DFT results

- NbMoRuCo$_{3}$ (space group R3m, No. 160): PET-OMat-S (machine-learned potential) formation energy from the elements -0.01 eV per atom
- Hf$_{6}$CN$_{2}$ (space group P$\bar{3}$1m, No. 162): r2SCAN-L (remark: doubtful: it includes the strain energy of another functional's geometry) formation energy from the elements -1.15 eV per atom
- TaPtS4 (space group P2/m): r2SCAN (remark: doubtful: it includes the strain energy of another functional's geometry) formation energy from the elements -0.70 eV per atom
- Hf$_{4}$GaGeB$_{2}$ (space group P$\bar{6}$m2, No. 187): r2SCAN formation energy from the elements -0.57 eV per atom
- In$_{3}$BP$_{4}$ (space group Amm2, No. 38): HSE06 (remark: doubtful: it includes the strain energy of another functional's geometry) formation energy from the elements -0.05 eV per atom
- Sr2Mg2ZnHg3Si4 (space group Cm), Cm order with 50% unlike pairs: r2SCAN formation energy from the elements -0.21 eV per atom
- Ti$_{6}$Fe$_{5}$Al (space group Immm, No. 71): SevenNet-0 (machine-learned potential) formation energy from the elements -0.48 eV per atom
- Ru$_{7}$GeSi$_{6}$ (space group P4/mmm, No. 123): MACE-MPA-0 (machine-learned potential) formation energy from the elements -0.58 eV per atom
- CoAl$_{2}$ (space group Fm$\bar{3}$m, No. 225): r2SCAN formation energy from the elements -0.22 eV per atom
- InCrFBrCl (space group Pmm2), spins ferromagnetic: SOGGA (remark: doubtful: it includes the strain energy of another functional's geometry) formation energy from the elements -1.13 eV per atom
- MnFeHfSi$_{2}$ (space group I$\bar{4}$m2, No. 119): HSE06 (remark: doubtful: it relaxed to a cell whose proportions differ from the given one's by over 8%) formation energy from the elements -0.46 eV per atom
- AsSb$_{2}$Te$_{4}$ (space group R$\bar{3}$m, No. 166): r2SCAN+rVV10 formation energy from the elements -0.01 eV per atom